First-principles data

We ran HSE06 on the nitrogen-fluorine pair (N_O–F_O) in corundum (Al₂O₃) (charge -1, spin 1/2, about C1 symmetry, nucleus: O with 4 Al at 1.82 to 2.11 Å, 2.11 Å from the atom with the most spin) (remark: this charge is never the stable one) and found that its p-orbital spin population in the atom's PAW sphere is 0.023 electrons.